Calculated properties

When an O atom (bonded to 2 In and 2 Ga; 2.78 Å from the defect) at interstitial H (charge -1; as H on metal; nearest metals Zn at 1.6 Å, In at 2.1 Å, In at 2.6 Å, In at 3.0 Å and In at 3.4 Å) in non-crystalline In–Ga–Zn oxide with [In]:[Ga]:[Zn] = 2:1:2 is calculated with r²SCAN (remark: not checked against measurements; a learned potential made the glass; usually not the lowest form at this charge; without the cell's charged background, about 0.2 eV higher per unit of positive charge; with the core hole its sign may differ), the initial-state O 1s binding-energy shift (relative to its element's mean in the defect-free film) is 0.07 eV and the initial-state O 1s binding-energy shift (relative to the same atom without the defect) is -0.11 eV.

We ran DD-PBE0 on HSE06 geometries on a C dopant on a Si site complexed with a Li interstitial in low quartz (O$_{2}$Si) (charge 0, spin 1/2, about C1 symmetry, nucleus: O with 1 C at 1.35 Å and 1 Si at 1.64 Å, 1.35 Å from the atom with the most spin) and found that its isotropic ¹⁷O hyperfine coupling a is -9.42 MHz, its axial ¹⁷O hyperfine coupling b (A∥ = a + 2b) is -18.3 MHz, its quadrupole coupling eQVzz/h of ¹⁷O is -9.64 MHz and its net spin on the atom (in its Voronoi cell) is 0.089 electrons.